Simulation summary

| Compound | Space group | Case | expt. | Theory | Result |
|---|---|---|---|---|---|
| beta-As₂Te₃ | - | - | As2Te3 (C2/m): band gap 1.0 eV (298 K) | HSE06 hybrid DFT | calculated minimum direct energy gap 0.41 eV |
| Mn₂V₃O₈ | P6₃mc | - | - | r2SCAN meta-GGA | G-modulus 52 GPa; Young modulus 139 GPa |
| cubic GeTe | Fm3̄m | (311) facet | - | r2SCAN+rVV10 | surface energy σ 0.42 J/m2 |
| Sr₃Ni₆Sb₄P₂ | Immm | - | - | HSE06 hybrid DFT | calculated VBM–CBM gap 0.00 eV |